According to r2SCAN-D4//ωB97X-D3(BJ), the gas-phase dissociation GaCl2(SMe) → GaCl2 + SMe (remark: not checked against measurements) has a D_0 of 3.16 eV. According to CCSD(T)//ωB97X-D3(BJ), the reaction NbI₃(g) → NbI₂(g) + I(g) (remark: not checked against measurements) has a D_0 of 2.89 eV. At the r2SCAN-D4//ωB97X-D3(BJ) level, the reaction POBr(g) → PBr(g) + O(g) (remark: not checked against measurements) shows a D_0 of 6.37 eV. According to B2GP-PLYP-D3(BJ)//ωB97X-D3(BJ), the gas-phase dissociation Ir(C5Me5) → Ir + C5Me5 (remark: not checked against measurements; includes a large, rough spin-orbit shift; a ground state's spin is unsure) has a D_0 of 3.37 eV. According to B2GP-PLYP-D3(BJ)//ωB97X-D3(BJ), the gas-phase dissociation V(vinyl)Cl3 → V(vinyl)Cl2 + Cl (remark: not checked against measurements) has a D_0 of 3.44 eV. According to CCSD(T)//ωB97X-D3(BJ), the reaction MoFCl₄(g) → MoCl₄(g) + F(g) (remark: not checked against measurements; some of this molecule's thresholds have a large triples correction) has a D_0 of 3.32 eV. According to B2GP-PLYP-D3(BJ)//ωB97X-D3(BJ), the gas-phase dissociation Ir(iPr-amd)(CO) → Ir(CO) + iPr-amd (iPr-amd: N,N'-diisopropylacetamidinato) (remark: not checked against measurements) has a D_0 of 3.96 eV. At the PBE0-D3(BJ)//ωB97X-D3(BJ) level, the gas-phase dissociation AsH(CF3) → AsH + CF3 (remark: not checked against measurements) shows a D_0 of 2.44 eV. According to B2GP-PLYP-D3(BJ)//ωB97X-D3(BJ), the gas-phase dissociation SiCl2(PMe3) → SiCl(PMe3) + Cl (remark: not checked against measurements) has a D_0 of 4.19 eV. According to r2SCAN-D4//ωB97X-D3(BJ), the gas-phase dissociation SeO2(OH)2 → SeO(OH)2 + O (remark: not checked against measurements) has a D_0 of 2.59 eV. According to PBE0-D3(BJ)//ωB97X-D3(BJ), the reaction P₂H₄(g) → PH₂PH(g) + H(g) (parent molecule: diphosphane) (remark: not checked against measurements) has a D_0 of 3.18 eV. According to ωB97M-V//ωB97X-D3(BJ), the gas-phase dissociation IMe → C4H5N2 (SMILES C[N+]1=[C-][N]C=C1) + CH3 (parent molecule: 1,3-dimethylimidazol-2-ylidene) (remark: not checked against measurements) has a D_0 of 3.33 eV. At the B2GP-PLYP-D3(BJ)//ωB97X-D3(BJ) level, the gas-phase dissociation SiMe3(OPh) → SiMe3 + OPh (remark: not checked against measurements; spin-contaminated) shows a D_0 of 4.51 eV. According to B2GP-PLYP-D3(BJ)//ωB97X-D3(BJ), the reaction BH₂(SiH₃)(g) → BH(SiH₃)(g) + H(g) (remark: not checked against measurements) has a D_0 of 4.23 eV. According to ωB97M-V//ωB97X-D3(BJ), the gas-phase dissociation Si(OtBu) → Si + OtBu (remark: not checked against measurements) has a D_0 of 4.62 eV. At the PBE0-D3(BJ)//ωB97X-D3(BJ) level, the gas-phase dissociation Mo(tBu)Cl5 → Mo(tBu)Cl4 + Cl (remark: not checked against measurements; the neutral has a lower form) shows a D_0 of 1.37 eV. At the PBE0-D3(BJ)//ωB97X-D3(BJ) level, the reaction GaHBr₂(g) → GaBr₂(g) + H(g) (remark: not checked against measurements) shows a D_0 of 3.02 eV. According to CCSD(T)//ωB97X-D3(BJ), the gas-phase dissociation BEtCl2 → BEtCl + Cl (remark: not checked against measurements) has a D_0 of 5.19 eV. At the CCSD(T)//ωB97X-D3(BJ) level, cleavage of the RhH–PF₃ bond in gas-phase RhH(PF₃) (remark: not checked against measurements) shows a D_0 of 2.24 eV. According to ωB97M-V//ωB97X-D3(BJ), the gas-phase dissociation Zn(CH2SiMe3)Cl → ZnCl + CH2SiMe3 (remark: not checked against measurements) has a D_0 of 3.26 eV. According to CCSD(T)//ωB97X-D3(BJ), the gas-phase dissociation GeMe2(vinyl) → GeMe(vinyl) + CH3 (remark: not checked against measurements) has a D_0 of 2.00 eV. According to r2SCAN-D4//ωB97X-D3(BJ), the gas-phase dissociation InEt2(hmds) → InEt2 + hmds (hmds: bis(trimethylsilyl)amido) (remark: not checked against measurements) has a D_0 of 3.37 eV. At the r2SCAN-D4//ωB97X-D3(BJ) level, the gas-phase dissociation tmeda → (CH3)2NCH2CH2 + NMe2 (parent molecule: tetramethylethylenediamine) (remark: not checked against measurements) shows a D_0 of 2.85 eV. According to ωB97M-V//ωB97X-D3(BJ), the reaction AuCl(CO)(g) → Au(CO)(g) + Cl(g) (remark: not checked against measurements) has a D_0 of 4.67 eV. According to PBE0-D3(BJ)//ωB97X-D3(BJ), the reaction HfH₂Cl₂(g) → HfH₂Cl(g) + Cl(g) (remark: not checked against measurements) has a D_0 of 5.47 eV. At the PBE0-D3(BJ)//ωB97X-D3(BJ) level, the gas-phase dissociation InMe(NMe2) → InMe + NMe2 (remark: not checked against measurements) shows a D_0 of 1.02 eV. At the PBE0-D3(BJ)//ωB97X-D3(BJ) level, cleavage of the SiCl₃CH₂–SiCl₃ bond in gas-phase CH₂(SiCl₃)₂ (parent molecule: bis(trichlorosilyl)methane) (remark: not checked against measurements) shows a D_0 of 3.81 eV. At the r2SCAN-D4//ωB97X-D3(BJ) level, the reaction TaO₂Br(g) → TaOBr(g) + O(g) (remark: not checked against measurements; a ground state's spin is unsure) shows a D_0 of 7.05 eV. At the B2GP-PLYP-D3(BJ)//ωB97X-D3(BJ) level, the gas-phase dissociation NsBu2 → CH3CH2CH(CH3)N + CH3CHCH2CH3 (parent molecule: di-sec-butylaminyl radical) (remark: not checked against measurements) shows a D_0 of 3.09 eV. At the PBE0-D3(BJ)//ωB97X-D3(BJ) level, the reaction FeCl(CO)₃(g) → Fe(CO)₃(g) + Cl(g) (remark: not checked against measurements; a ground state's spin is unsure) shows a D_0 of 3.46 eV. At the r2SCAN-D4//ωB97X-D3(BJ) level, the reaction H₂S(g) → SH(g) + H(g) (remark: not checked against measurements) shows a D_0 of 3.77 eV. At the ωB97M-V//ωB97X-D3(BJ) level, the gas-phase dissociation RuCp(allyl)(CO) → RuCp(allyl) + CO (remark: not checked against measurements; far from the other functionals) shows a D_0 of 1.92 eV.